First-principles data

Compound	Symmetry	experiment	Theory	Result
tetragonal BiCdO2Cl	I4mm	-	r2SCAN+rVV10	calculated band gap 1.6 eV
wurtzite CdS	P63mc	band gap = 2.42 eV (wurtzite, at Γ)	G0W0@r2SCAN	smallest direct quasiparticle gap from G0W0 on top of r2SCAN 2.42 eV; G₀W₀/r²SCAN gap difference E_g(direct) − E_g(fundamental) 0.00 eV
Cs3PtI	R3c	-	r2SCAN+rVV10	V/N 51 A^3/atom
tetragonal LiMnPdF6	P4_2nm	-	r²SCAN	maximum on-site magnetic moment 3.24 μB; μ_0M 0.00 T; lowest energy among non-FM spin configurations, referenced to FM -47 meV per magnetic atom